Simulation summary

Task: estimate the PBE with spin-orbit coupling result for rhombohedral CsGeBr3 (space group #160).
Answer: spin splitting at the valence edge in PBE 7 meV, Rashba coefficient of the valence edge in PBE 0.43 eV Å, share of the valence edge's spins on one axis in PBE 50 %, split-off energy of the conduction edge in PBE 0.147 eV and spin splitting at the conduction edge in PBE 0.000 meV